Computed values

crystal, symmetry, case, functional, remark, result, measured
NbP, I41md, -, GGA-PBEsol, -, formation energy -1.1 eV/atom, -
(110) zinc blende AlSb surface, -, slab thickness = 8.7 Å, GGA-PBEsol, -, electron affinity (EA) 4.2 eV, "electron affinity 3.6 eV (single crystal, (110) face, 300 K)"
(001) rock salt BaO surface, -, slab thickness = 8.4 Å, GGA-PBEsol, -, surface energy σ 0.4 J m⁻², -
(010) MnP-type PtSi surface, -, slab thickness = 7.3 Å, GGA-PBE, -, nearest-neighbor distance averaged over all atoms 2.391 Å; extent of the slab's atomic coordinates along the surface normal 5.409 Å; minimum atomic pair distance r_min 2.362 Å, -
ordered Ge0.2Si0.8, "C2/m, No. 12", "As atom occupying a Ge lattice site (As_{Ge}), on 1 of 6 sublattice sites", GGA-PBEsol, -, substitution energy 0.5 eV, -
(10-10) TiCoSi surface, "P-62m, No. 189", slab thickness = 15.5 Å, CHGNet 0.3.0 (machine-learned potential), -, surface energy σ 1.7 J m⁻², -
Ge3Si3N8, Pm, "neutral Ge vacancy (site 1 of 3), 28-atom cell, from the pure elements", PET-OMat-S (machine-learned potential), -, formation energy E_f 8.6 eV, -
Sn4S6TeSe, R3m, -, HSE03, doubtful: it includes the strain energy of another functional's geometry, enthalpy of mixing ΔH_mix from the R-3m end members Sn2S3Se and Sn2S3Te 4.915 meV atom⁻¹, -
θ-CuGa2, -, -, DFT-LDA, -, average DOS within approximately ±0.2 eV of the Fermi level 0.249 states/eV per atom; Fermi velocity averaged over the Fermi surface 11.65 10⁵ m/s, -
GaTaTe4, "P2/m, No. 10", "nanosheet, 1L nanosheet", r2SCAN meta-GGA, -, vacuum work function 4.9 eV, -
3R-NbS2, -, "nanosheet, 1L nanosheet", rev-vdW-DF2, -, cleavage energy 0.4 J m⁻², -
NiZnSn8, C222, "(100) surface, 9.7 Å film", GGA-PBEsol, -, theoretical VBM–CBM gap 0.0 eV, -
ordered Ga0.25Al0.75P0.75As0.25, "Pmm2, No. 25", "neutral Al vacancy defect (v_{Al}) (site 3 of 3), 32-atom supercell", GGA-PBE, "doubtful: the cell, or its vacuum, may be too small for this result", theoretical largest energy gap near the Fermi level 1.230 eV; theoretical E_gap (HOMO-LUMO) 0.000 eV, -
WMo2, "Cmmm, No. 65", -, DFT-LDA, -, mean atomic volume 15 Å³/atom, -
ZrP2, Pnma, -, DFT-LDA, -, average DOS within approximately ±0.4 eV of the Fermi level 0.179 states/eV per atom, -
ordered Hf0.25Zr0.75SnTe4, -, nanosheet, DFT-LDA, -, nearest-neighbor distance averaged over all atoms 2.862 Å; thickness between the outermost atoms 3.550 Å; a-axis lattice constant 14.13 Å; lattice constant b 15.48 Å; average distance d_avg from Zr to the 6 nearest atoms 2.859 Å; average distance d_avg from Hf to the 6 nearest atoms 2.838 Å, -